crystal, space group, system, functional, remark, result
F-terminated amorphous SiO2 (4.1 F nm⁻²), -, "MoCl5 adsorbed, surface cell area 1.45 nm²", HSE06-D3(BJ)//r2SCAN+rVV10, not checked against measurements; one patch of a glass that a learned potential made; the slab has a lower form, molecular adsorption energy (negative if bound) -0.89 eV
the gas-phase dissociation Mo(N2) → Mo + N2, -, -, B2GP-PLYP-D3(BJ)//ωB97X-D3(BJ), not checked against measurements, ΔE_diss(0 K) 0.02 eV
rutile SnO2, P42/mnm, "substitutional vanadium impurity at the Sn site, q = +1, without phonon-carrier scattering, orientational average", HSE06 (partly with r2SCAN force constants) + T-matrix and Boltzmann transport, "the same calculation in r2SCAN missed its lab check on dopants that give free carriers; the defect's scattering is probably a little low; the change in the bonds probably reaches beyond the atoms calculated; rough, as an atom is too loosely held to be harmonic", lattice heat conductivity for 1 × 10¹⁷ defects per cubic centimetre at room temperature 47.7 W/m-K; κL at room temperature with 1 × 10¹⁸ defects/cm³ 47.5 W/m-K; lattice thermal conductivity at room temperature for a defect concentration of 1 × 10¹⁹ cm⁻³ 46.0 W/m-K; phononic thermal conductivity at room temperature with 1 × 10²⁰ defects per cubic centimeter 36.6 W/m-K; phonon thermal conductivity at room temperature and a defect density of 1 × 10²¹ cm⁻³ 17.3 W/m-K
gas-phase reaction CH2CHCHCCH2 → CH2CHCHCCH + H, -, -, a collision-limit estimate on PBE0-D3(BJ) with Lindemann falloff, not checked against measurements, log10 of the upper limit to the rate constant in s⁻¹ at 300 °C in 100 Pa of N2 -14.2